formula  system  method  remark  result
Si(100)-(2×1), with one H on each dimer atom  band of the wag of CH2 bonded to C and N (mixed with the umbrella of CH3 bonded to C; 3 modes per cell) at the reacting site after the step Si-H* + Hf(NEtMe)4 → Si-Hf(NEtMe)3* + HNEtMe, 1.2 nm² cell  r2SCAN+rVV10  the product may have lower forms  lowest harmonic frequency in the band 1358 cm^-1; highest harmonic frequency in the band 1371 cm^-1
α-cristobalite SiO$_{2}$(101) surface with 4.9 OCH$_{3}$/nm²  band of the antisymmetric C-H stretch of CH3 bonded to O (16 modes per cell), 1.6 nm² supercell  r2SCAN+rVV10  such values missed their lab check in r2SCAN+rVV10  lowest harmonic frequency in the band 3071 cm^-1; highest harmonic frequency in the band 3107 cm^-1; harmonic wavenumber ν̃ probed by a surface-normal electric field 3098 cm^-1; harmonic frequency ω as probed by a surface-parallel IR field 3083 cm^-1